Simulation summary

Q: What does PBE+D3(BJ) give for a neutral selenium-on-sulfur antisite in ordered AlSe0.75S0.25 (P3m1) (32-atom supercell, elemental reference states)?
A: The ΔE_f is 0.5 eV.